* Ir(C₂H₄)₂(acetylacetonate) adsorbed on the Ir(111) surface pre-covered by 7.4 O atoms per nm², 1.61 nm² cell, acac: acetylacetonate: rev-vdW-DF2 net Bader charge on the adsorbate 0.29 e, work function change on adsorption -1.31 eV, highest harmonic wavenumber of the adsorbate 3131 cm-1
* CH₃CH₂CH₂* → CH₃CHCH₂* + H* on the Al-terminated Ni₂Al₃(101̄1) surface: RPBE//rev-vdW-DF2 (remark: not checked against measurements) reaction energy (each species adsorbed separately) -0.07 eV
* In-Ga-O in the amorphous phase (In:Ga at. ratio 3:1), O atom (bonded to 4 In at 2.08 to 2.52 Å), non-defective cell, melt-quench realization 7: LAK on r2SCAN geometries (remark: such values missed their lab check; a learned potential made the glass) quadrupole coupling C_Q of ¹⁷O 3.19 MHz
* single adsorbed manganese atom on (110)-oriented tungsten strained 3% in biaxial tension: r2SCAN+rVV10 (remark: functionals disagree on its spin) distance to the nearest W atom (at its lowest site) 2.60 Å, height above the clean surface's outermost atom (at its lowest site) 1.99 Å, Bader charge (at its lowest site) 0.27 e, magnitude of its Hirshfeld spin moment (at its lowest site) 4.30 μB
* a Si vacancy near the interface of Si3N4 on Si(111), 3.7 Å into the Si from interface 1, at a site bonded to 4 Si: HSE06 (remark: one site in one model; one charge is only metastable; the defect moves or rebonds away from this site; this method missed its lab check) transition level above valence band of amorphous Si3N4 (+1/0) 0.72 eV, transition level below conduction band of amorphous Si3N4 (+1/0) 3.72 eV, transition level above valence band of Si (-1/-2) 1.43 eV, transition level below conduction band of Si (-1/-2) -0.31 eV, transition level above valence band of amorphous Si3N4 (-1/-2) 2.90 eV, transition level below conduction band of amorphous Si3N4 (-1/-2) 1.54 eV
* In-Ga-O in the amorphous phase (In:Ga at. ratio 2:1), nearest metal to an H on metal at an O vacancy holding two H (charge 0): HSE06 on r2SCAN geometries (remark: such values missed their lab check, which had only other elements; a learned potential made the glass; some sites aren't minima in HSE06; some sites include a lasting rearrangement of the glass) size of the quadrupole coupling C_Q of ¹¹⁵In (mean over 7 sites where that is In) 199 MHz, size of the quadrupole coupling C_Q of ¹¹⁵In (lowest of 7 sites where that is In) 120 MHz, size of the quadrupole coupling C_Q of ¹¹⁵In (highest of 7 sites where that is In) 439 MHz, scatter (1σ) of the size of the quadrupole coupling C_Q of ¹¹⁵In (over 7 sites where that is In) 111 MHz, size of the quadrupole coupling C_Q of ¹¹⁵In (mean over the 3 sites where it's bonded to 4 O and 1 H) 253 MHz, size of the quadrupole coupling C_Q of ¹¹⁵In (mean over the 4 sites where it's bonded to 5 O and 1 H) 159 MHz
* In-Zn-O in the amorphous phase (In:Zn at. ratio 1:2), O atom (bonded to 2 In and 1 Zn; 3.33 Å from the defect) at interstitial H (charge -1; as a hydroxyl; nearest metals Zn at 2.4 Å, Zn at 2.5 Å, In at 2.9 Å, Zn at 3.0 Å and In at 3.1 Å): HSE06 on r2SCAN geometries (remark: such values missed their lab check; a learned potential made the glass; it may ionize in a larger cell; metals trap two of the electrons, and in HSE06 such forms are almost never as stable as charge +1; includes a lasting rearrangement of the glass) quadrupole coupling C_Q of ¹⁷O 1.52 MHz
* amorphous In-Ga-Zn oxide (In:Ga:Zn = 2:1:3), Ga atom (bonded to 4 O; 3.66 Å from the defect) at an O vacancy with two H 3.6 and 3.9 Å away (charge +2; as one H on metal and a hydroxyl; the missing O was bonded to 1 In and 3 Zn; the metals nearest to the vacant site are Zn at 1.7 Å, Zn at 2.2 Å, Zn at 2.2 Å, In at 2.5 Å and Zn at 3.0 Å): HSE06 on r2SCAN geometries (remark: such values missed their lab check; a learned potential made the glass; the sign means little, as η is near 1) quadrupole coupling C_Q of ⁷¹Ga -8.4 MHz